Calculated properties

r2SCAN predicts that Pb at the Mg position (Pb_Mg) (next to 4 Hf and 8 In) in Mg3HfIn4 (space group C2/m) (1 in 12) has a density of states within about 0.4 eV of the Fermi level of 0.434 states/eV per atom. mBEEF gives Sb at the Sn position (Sb_Sn) in CuSnBi (space group F-43m) (1 in 8) a computed gap between filled and empty levels of 0.000 eV. r2SCAN predicts that a (10-10)-oriented film of Rb2NaRhBr6 (about 13 Å thick (on the ordered crystal's own axes), with Tl for the outermost Rb) has an electron affinity of 4.39 eV. LDA gives the CaAg2Ga(100) surface (space group Pnma) (7.7 Å film) a work function of 3.14 eV. PET-OMat-S (machine-learned potential) gives Hg substituting for In (next to 11 Ag and 1 In) in Ag13In3 (space group Amm2) (1 in 6) a substitution energy of 0.26 eV. LDA gives Sc4Mo4B3C3 (space group P-1) a density of states within about 0.4 eV of the Fermi level of 0.497 states/eV per atom. In the lab, undoped ZnSnO3 (R3c) shows a band gap of 3.4 eV. LDA gives Na at the Sn position (Na_Sn) in LiNbO3-type zinc metastannate (25% Na) a computed widest gap near the Fermi level of 1.345 eV and a computed gap between filled and empty levels of 0.000 eV. HSE06 gives Cd at the Si position (Cd_Si) in MnP-type platinum silicide (1 in 16) a substitution energy of 0.33 eV. r2SCAN predicts that a neutral interstitial O atom (O_i) in Cs2LuAgBr6 (space group Fm-3m) (30-atom cell, from the pure elements) has a formation energy of 0.41 eV. HSE06 gives Ti2CrSi2 (space group P4/mbm) a volume of 13.8 Å³ per atom. PET-MAD-S 1.6 (machine-learned potential) predicts that the Mg3Hf3Zr(0001) surface (space group P63/m) (9.9 Å film) has a surface energy of 1.41 J/m². r2SCAN+D3(BJ) predicts that Zn at the Cd position (Zn_Cd) (site 2 of 6) in cadmium oxide (space group P3m1) (1 in 24) has a substitution energy of -0.75 eV. LDA predicts that a sheet of ZnSbI (space group Cmcm) (2 layers) has a computed band gap of 0.46 eV. PBEsol predicts that Nb at the Si position (Nb_Si) in strontium metasilicate (space group Pm-3m) (12.5% Nb) has a computed widest gap near the Fermi level of 2.986 eV and a computed gap between filled and empty levels of 0.000 eV. r2SCAN predicts that the neutral Ga vacancy (V_Ga) (site 1 of 6) in Ga6P3As2Sb (space group Pm) (24-atom cell) (remark: doubtful) has a net spin moment of the cell of 0.945 μB. MACE-MPA-0 (machine-learned potential) gives SrScPd2Al (space group I-4m2) a bulk modulus of 58 GPa.